gaseous FeCp(SiH3)(CO)2; PBE0-D3(BJ); r_min(Fe–C), centre to ligand 1.738 Å; maximum Fe-C distance between the central atom and its ligands 2.087 Å; Fe-Si bond distance, center to ligand 2.282 Å; q_IAO of the central Fe 0.57 e; atoms-in-molecules (AIM) charge of the central Fe atom 0.45 e